Calculated properties

DFT (r2SCAN) gives trigonal Au2ClN3Sr6 [P-3m1] an average volume per atom of 23.8 Å³ per atom. DFT (r2SCAN) gives Y2Sc4Si3O2 [I4/mmm] an average volume per atom of 18.6 Å³ per atom. DFT (r2SCAN) gives La3Ir2Sn7 [Cmmm] a perceptual lightness L* of 79, a CIELAB red-green coordinate a* of 0.00, a CIELAB yellow-blue coordinate b* of 5 and a chroma in the CIE L*a*b* colour space of 5. DFT (r2SCAN) gives monoclinic Lu15O24Zr [C2] a Lu 5d orbital occupancy per atom of 1.2, a DOS-weighted average of E − EF over occupied Lu 5d states of -7.32 eV, a Lu 4f orbital occupancy per atom of 14, a DOS-weighted average of E − EF over occupied Lu 4f states of -6.34 eV, a Zr 4d orbital occupancy per atom of 1.9 and a DOS-weighted average of E − EF over occupied Zr 4d states of -7.58 eV. DFT (r2SCAN) predicts that tetragonal GeInLaMg2 [I4mm] has an imaginary dielectric function ε2 (interband only) at 0.5 eV of 74, an imaginary dielectric function ε2 (interband only) at 0.75 eV of 42, an imaginary dielectric function ε2 (interband only) at 1 eV of 23, an imaginary dielectric function ε2 (interband only) at 1.25 eV of 19, an imaginary dielectric function ε2 (interband only) at 1.5 eV of 21 and an imaginary dielectric function ε2 (interband only) at 2 eV of 19. DFT (r2SCAN) gives Mg2Ga9Sn [P4/mmm] a B0 of 57 GPa. DFT (r2SCAN) gives monoclinic Pt4Si2Y3 [C2/m] a main component Vzz of the EFG tensor at Si of 4.42 ×10²¹ V/m² and a (Vxx − Vyy)/Vzz at the Si site of 0.38. r²SCAN+U+rVV10 gives orthorhombic Cl3CrTl [Pnma] a main component Vzz of the EFG tensor at Tl of -4.16 ×10²¹ V/m², a (Vxx − Vyy)/Vzz at the Tl site of 0.12, a main component Vzz of the EFG tensor at Cr of 8.73 ×10²¹ V/m², a (Vxx − Vyy)/Vzz at the Cr site of 0.07, an unsigned quadrupole coupling constant (QCC) of Cr of 31.6 MHz and a highest-frequency Cr NQR line of 15.8 MHz. DFT (r2SCAN) gives Ca8MgGa2 [Immm] a worst-axis ρ0λ of 62.1 ×10⁻¹⁶ Ω m² and a spin polarization of the current of 1 %. DFT (r2SCAN) predicts that tetragonal Ca12Sr3Y [P4/mmm] has an E_f of 0.04 eV/atom. r²SCAN+rVV10 predicts that TlHgGaCl4 [C2/m] has a theoretical minimum direct energy gap of 3.27 eV and a theoretical fundamental gap including spin–orbit effects of 3.10 eV. r²SCAN+rVV10 gives rhombohedral Po2ScTl [R-3m] an imaginary dielectric function ε2 (interband only) at 3 eV of 21 and an imaginary dielectric function ε2 (interband only) at 5 eV of 6.0. r²SCAN+rVV10 gives C10H18N2O3 [P21] a distance between the nearest hydrogen and nitrogen atoms of 1.03 angstrom, a distance between the nearest carbon and hydrogen atoms of 1.08 angstrom, a distance between the nearest carbon and oxygen atoms of 1.24 angstrom and a distance between the nearest carbon and nitrogen atoms of 1.36 angstrom. r²SCAN shifted to the HSE06 gap with spin–orbit coupling gives tetragonal Bi2Cu2HfO4S2 [I4/mmm] a long-wavelength refractive index of 3.07, a high-frequency dielectric constant of 9.44, a refractive index n (λ = 589 nm) of 3.95, a double refraction at long wavelengths of 0.033, a Δn at 589 nm of 0.359 and a direct optical absorption onset E_onset at 1 μm⁻¹ of 1.51 eV. DFT (r2SCAN) gives tetragonal MoNb5Sb2 [P-4m2] a density of states at the Fermi level with spin-orbit coupling of 0.38 per eV per atom. DFT (r2SCAN) gives rhombohedral GeO6Sc2Zn [R3] an electron band mass of 0.54 m₀.